First-principles data

Ag2Ga2Al3 in P-1 by r2SCAN → field gradient Vzz (Ag) -0.70 ×10²¹ V/m², field gradient's asymmetry (Ag) 0.77, field gradient Vzz (Ga) 1.61 ×10²¹ V/m², field gradient's asymmetry (Ga) 0.76, quadrupole coupling size (Ga) 6.67 MHz, highest NQR line (Ga) 3.64 MHz
C16H22Br2N2 in P-1 by r²SCAN+rVV10 → field gradient Vzz (N) -1.69 ×10²¹ V/m², field gradient's asymmetry (N) 0.26, quadrupole coupling size (N) 0.837 MHz, highest NQR line (N) 0.683 MHz, field gradient Vzz (Br) 2.95 ×10²¹ V/m², field gradient's asymmetry (Br) 0.51
Cs2CaH2F2 in No. 139 by r2SCAN → field gradient Vzz (F) 1.13 ×10²¹ V/m², field gradient's asymmetry (F) 0.17
KLiU2S5 in No. 140 by r2SCAN → field gradient Vzz (K) -0.65 ×10²¹ V/m², field gradient's asymmetry (K) 0.00, quadrupole coupling size (K) 0.941 MHz, highest NQR line (K) 0.470 MHz, field gradient Vzz (Li) -0.075 ×10²¹ V/m², field gradient's asymmetry (Li) 0.00
Rb2MgPu3O12 in No. 2 by r²SCAN+U → field gradient Vzz (Rb) -0.41 ×10²¹ V/m², field gradient's asymmetry (Rb) 0.72, quadrupole coupling size (Rb) 1.33 MHz, highest NQR line (Rb) 0.722 MHz, field gradient Vzz (Mg) -0.29 ×10²¹ V/m², field gradient's asymmetry (Mg) 0.77
Ba3In2Si3 in No. 63 by r2SCAN → field gradient Vzz (In) 3.61 ×10²¹ V/m², field gradient's asymmetry (In) 0.27, quadrupole coupling size (In) 67.4 MHz, highest NQR line (In) 11.2 MHz
NaAgBiBr5 in No. 15 by r²SCAN+rVV10 → field gradient Vzz (Na) 0.95 ×10²¹ V/m², field gradient's asymmetry (Na) 0.32, quadrupole coupling size (Na) 2.38 MHz, highest NQR line (Na) 1.21 MHz, field gradient Vzz (Ag) 3.31 ×10²¹ V/m², field gradient's asymmetry (Ag) 0.85
TiV5Mn4 in P4/mmm by r2SCAN → field gradient Vzz (Ti) 1.98 ×10²¹ V/m², field gradient's asymmetry (Ti) 0.00, quadrupole coupling size (Ti) 11.8 MHz, highest NQR line (Ti) 2.53 MHz
Cs3V4O8(TeO3)2Cl in Pnnm by r²SCAN+U → field gradient Vzz (Te) -47.4 ×10²¹ V/m², field gradient's asymmetry (Te) 0.46, field gradient Vzz (Cl) -2.92 ×10²¹ V/m², field gradient's asymmetry (Cl) 0.34, quadrupole coupling size (Cl) 5.76 MHz, highest NQR line (Cl) 2.94 MHz
VO2(M1) by r²SCAN+U → field gradient Vzz (V) 4.36 ×10²¹ V/m², field gradient's asymmetry (V) 0.32, quadrupole coupling size (V) 5.48 MHz, highest NQR line (V) 1.16 MHz
SrRu2Zn2C in No. 123 by r2SCAN → field gradient Vzz (C) 3.92 ×10²¹ V/m², field gradient's asymmetry (C) 0.00
PaBr11 in No. 2 by r²SCAN+rVV10 → field gradient Vzz (Pa) 16.7 ×10²¹ V/m², field gradient's asymmetry (Pa) 0.12
Ti3VC3 in No. 63 by r2SCAN → field gradient Vzz (V) -9.64 ×10²¹ V/m², field gradient's asymmetry (V) 0.73, quadrupole coupling size (V) 12.1 MHz, highest NQR line (V) 2.45 MHz
MgPtIn in No. 189 by r2SCAN → field gradient Vzz (Mg) -1.33 ×10²¹ V/m², field gradient's asymmetry (Mg) 0.13, quadrupole coupling size (Mg) 6.38 MHz, highest NQR line (Mg) 1.91 MHz, field gradient Vzz (In) -2.85 ×10²¹ V/m², field gradient's asymmetry (In) 0.45
LaPaN2Te in I4mm by r2SCAN → field gradient Vzz (La) 2.65 ×10²¹ V/m², field gradient's asymmetry (La) 0.00, quadrupole coupling size (La) 13.2 MHz, highest NQR line (La) 2.83 MHz, field gradient Vzz (Pa) 55.7 ×10²¹ V/m², field gradient's asymmetry (Pa) 0.00
Sr2CoC4 in No. 2 by r2SCAN → field gradient Vzz (Co) 5.70 ×10²¹ V/m², field gradient's asymmetry (Co) 0.21, quadrupole coupling size (Co) 57.9 MHz, highest NQR line (Co) 12.3 MHz